crystal  space group  functional  result
Fe-Rh compound Fe₂Rh  I4/mmm, tetragonal  DFT (r2SCAN)  bare conduction-electron plasma energy Ep 6.08 eV; energy of the lowest plasmon mode 8.74 eV; solar absorptivity of the opaque material 39 %; fraction of daylight transmitted by a 10-nm-thick film 19 %; hyperbolic spectral bandwidth Δ(ħω) 0.00 eV; mean imaginary dielectric constant ε₂ due to interband transitions at wavelengths of 800 to 2500 nm 22
Sr-Pd-Sn compound SrPd₃Sn  Imma, orthorhombic  DFT (r2SCAN)  bare conduction-electron plasma energy Ep 3.70 eV; smallest principal value of unscreened ħω_p 3.51 eV; solar absorptivity of the opaque material 44 %; fraction of daylight transmitted by a 10-nm-thick film 27 %; hyperbolic spectral bandwidth Δ(ħω) 0.00 eV; mean imaginary dielectric constant ε₂ due to interband transitions at wavelengths of 800 to 2500 nm 26
Zr₂SnSb₂ (zirconium tin antimonide)  P4/mbm, tetragonal  DFT (r2SCAN)  bare conduction-electron plasma energy Ep 3.03 eV; smallest principal value of unscreened ħω_p 2.70 eV; energy of the lowest plasmon mode 16.42 eV; solar absorptivity of the opaque material 47 %; fraction of daylight transmitted by a 10-nm-thick film 24 %; hyperbolic spectral bandwidth Δ(ħω) 0.00 eV
Ti₅As₃N  P6₃/mcm, hexagonal  DFT (r2SCAN)  bare conduction-electron plasma energy Ep 2.27 eV; smallest principal value of unscreened ħω_p 1.90 eV; energy of the lowest plasmon mode 19.87 eV; plasmonic quality factor −ε1/ε2 at 633 nm 0.05; solar absorptivity of the opaque material 44 %; fraction of daylight transmitted by a 10-nm-thick film 26 %
In₅Sb (indium antimonide)  Cmmm, orthorhombic  DFT (r2SCAN)  bare conduction-electron plasma energy Ep 7.29 eV; smallest principal value of unscreened ħω_p 5.94 eV; energy of the lowest plasmon mode 11.78 eV; plasmonic quality factor −ε1/ε2 at 633 nm 1.6; solar absorptivity of the opaque material 15 %; fraction of daylight transmitted by a 10-nm-thick film 14 %
Cr-Co-Ir compound CrCoIr₆  P-6m2, hexagonal  DFT (r2SCAN)  bare conduction-electron plasma energy Ep 5.82 eV; smallest principal value of unscreened ħω_p 5.70 eV; solar absorptivity of the opaque material 32 %; fraction of daylight transmitted by a 10-nm-thick film 9 %; hyperbolic spectral bandwidth Δ(ħω) 0.00 eV; mean imaginary dielectric constant ε₂ due to interband transitions at wavelengths of 800 to 2500 nm 51
Y3Mg2Pt3In  Amm2  DFT (r2SCAN)  bare conduction-electron plasma energy Ep 3.58 eV; smallest principal value of unscreened ħω_p 2.60 eV; energy of the lowest plasmon mode 12.04 eV; plasmonic quality factor −ε1/ε2 at 633 nm 0.06; solar absorptivity of the opaque material 41 %; fraction of daylight transmitted by a 10-nm-thick film 29 %
Sr-Mg-Zn-In compound SrMgZn₂In₂  P-3m1, trigonal  DFT (r2SCAN)  bare conduction-electron plasma energy Ep 4.94 eV; smallest principal value of unscreened ħω_p 4.55 eV; energy of the lowest plasmon mode 11.26 eV; plasmonic quality factor −ε1/ε2 at 633 nm 0.22; solar absorptivity of the opaque material 36 %; fraction of daylight transmitted by a 10-nm-thick film 16 %